| formula | space group | case | lab value | method | strong optical absorption onset E<sub>onset</sub> at 10 μm⁻¹ [eV] | optical constant k at λ = 589 nm | n at 193 nm | optical constant k at λ = 193 nm |
|---|---|---|---|---|---|---|---|---|
| 4H-Ge | P63/mmc | +1.5% shear strain between [11-20] and [1-100] | unstrained Ge (amorphous): refractive index 4 (long-wavelength limit) | DFT (r2SCAN) | 1.791 | 1.182 | 1.023 | 2.733 |